Simulation summary

Fe2Zn5 in P4/mbm by r²SCAN → formation energy 0.0 eV/atom
ordered Mg0.2Zn0.8Ga in C2/m by r²SCAN → interband ε2 (3 eV) 15, interband ε2 (5 eV) 2.7
VMnB4 in I-4m2 by r²SCAN → electrons per atom (filled shells, V 3d) 3.9, band centre from the Fermi level (filled shells, V 3d) -3.06 eV, electrons per atom (filled shells, Mn 3d) 5.6, band centre from the Fermi level (filled shells, Mn 3d) -3.36 eV, electrons per atom (filled shells, B 2p) 2.6, band centre from the Fermi level (filled shells, B 2p) -6.06 eV
ordered Ta0.5Nb0.5Pd3 in Pmm2 by r²SCAN → mean Bader charge (Ta) 1.61 e, mean Bader charge (Nb) 1.50 e, mean Bader charge (Pd) -0.52 e
La3IrS2 in I4/mmm by r²SCAN+rVV10 → shear modulus 37.2 GPa, Young's modulus 96.5 GPa, Poisson ratio 0.30, density 7.19 g/cm³, hydrostatic bulk modulus 78.5 GPa, universal anisotropy index 0.76
ZrMnFe in Amm2 by r²SCAN → log moment slope with log volume 1.32, hydrostatic bulk modulus 106 GPa
Sr2HoOsO6 in C2/m by r²SCAN → nearest neighbours (Os–O) 1.96 Å, nearest neighbours (Ho–O) 2.20 Å, nearest neighbours (Sr–O) 2.53 Å
Pd7GaAs2 in I4/mmm by r²SCAN → volume 16 Å³/atom
CmPt2 in Fd-3m by r²SCAN → elastic constant (C11) 249 GPa, elastic constant (C12) 134 GPa, elastic constant (C44) 90.4 GPa
CaIrB in Cmce by r²SCAN → resistivity times mean free path along worst axis 94.0 ×10⁻¹⁶ Ω m²
InGaTeO6 in P-31c by HSE → calculated least direct gap 3.57 eV, calculated band gap with spin-orbit coupling 3.40 eV, calculated least direct gap with spin-orbit coupling 3.57 eV
Ba4SrSb3O12 in Im-3m by r²SCAN → electrons per atom (filled shells, Ba 5p) 5.9, band centre from the Fermi level (filled shells, Ba 5p) -14.14 eV, electrons per atom (filled shells, Sb 5s) 0.9, band centre from the Fermi level (filled shells, Sb 5s) -10.03 eV, electrons per atom (filled shells, Sb 5p) 1.1, band centre from the Fermi level (filled shells, Sb 5p) -7.37 eV
C26H36N2O10Zn in C2 by r²SCAN+rVV10 → hole mass (along b) 3.5 m_e, hole mass (at 7° from a) 39 m_e
GdPtF7 in P2_1/c by r²SCAN → elastic constant (C44) 52.5 GPa, elastic constant (C55) 46.9 GPa, elastic constant (C66) 36.4 GPa, elastic constant (C15) 23.0 GPa, elastic constant (C25) -16.2 GPa, elastic constant (C35) 0.0 GPa
MgZnSnF6 in P312 by r²SCAN shifted to the HSE06 gap → refractive index at 589 nm (across c) 1.65, refractive index at 589 nm (along c) 1.66
TiCu3Au4 in Pmma by r²SCAN → nearest neighbours (Cu–Au) 2.68 Å, nearest neighbours (Ti–Au) 2.74 Å
Sr16Ti12O39 in P1 by r²SCAN+U → elastic constant (C45) 0.0 GPa, elastic constant (C46) 0.0 GPa, elastic constant (C56) 0.0 GPa
MgFe6Ga6 in Immm by r²SCAN → states at the Fermi level per eV per atom of its element (Fe 3d) 0.52, states at the Fermi level per eV per atom of its element (Ga 4s) 0.029, states at the Fermi level per eV per atom of its element (Ga 4p) 0.24
HgMnAl4Se8 in P-4 by r²SCAN+rVV10 → distance to the next valence band of its spin 0.01 eV
SrPbSn2Cl8 in P-1 by r²SCAN+rVV10 → mean Bader charge (Sr) 1.64 e, mean Bader charge (Pb) 1.36 e, mean Bader charge (Sn) 1.35 e, mean Bader charge (Cl) -0.71 e
Ba2TiSe2S2 in I4/mmm by r²SCAN+rVV10 → elastic constant (C11) 113 GPa, elastic constant (C12) 45.8 GPa, elastic constant (C13) 28.4 GPa, elastic constant (C33) 105 GPa, elastic constant (C44) 20.5 GPa, elastic constant (C66) 43.0 GPa
NaZnHP2O7 in P-1 by r²SCAN → elastic constant (C24) 0.4 GPa, elastic constant (C25) -3.3 GPa, elastic constant (C26) 6.6 GPa, elastic constant (C34) 6.9 GPa, elastic constant (C35) -6.5 GPa, elastic constant (C36) 1.0 GPa
Au2Se3 in C2/c by r²SCAN+rVV10 (remark: elastically unstable) → elastic constant (C11) 118 GPa, elastic constant (C12) 49.3 GPa, elastic constant (C13) 34.0 GPa, elastic constant (C22) 72.7 GPa, elastic constant (C23) 32.8 GPa, elastic constant (C33) 33.3 GPa
Na2Sc2NpSe6 in C2/m by r²SCAN+rVV10 → volume 25 Å³/atom